First-principles data

strontium tellurate (SrTeO4) (space group P2/c) by DFT-r2SCAN → nearest neighbours (Te–O) 1.84 Å, nearest neighbours (Sr–O) 2.45 Å